{"compound": "gas-phase reaction TaCl5 + HI → TaCl4I + HCl", "method": "ωB97X-D3(BJ)", "new Ta–I bond length in the first product [angstrom]": 2.61, "Ta–I Mayer bond order in the first product (new bond)": 1.27, "net atomic charge of Ta in the first product by Hirshfeld partitioning [e]": 0.54, "r_H–Cl (new bond in product 2) [angstrom]": 1.28, "MBO(H–Cl) for the new bond in the second product": 0.99}